Calculated properties

At the hybrid DFT (HSE06) level, Mg2Ti3B2O4 (#187) shows a cell volume per atom of 9.1 Å3/atom.